- ScYMg14 (No. 123), H_i^0 center, 64-atom cell: r2SCAN meta-GGA DOS within ~0.4 eV of E_F 0.474 states/eV per atom
- Ag2Au3Ba3 (No. 11), In_Ag center, 1 in 8: DFT (PBEsol) DOS within ~0.4 eV of E_F 0.501 states/eV per atom
- 2H-niobium disulfide, Si_S center, 1 in 16: BEEF-vdW DOS within ~0.4 eV of E_F 0.501 states/eV per atom
- Sn3NbS8, V_Sn^0 center (site 2 of 2) in a sheet, 36-atom cell: HSE06 hybrid DFT DOS within ~0.4 eV of E_F 0.197 states/eV per atom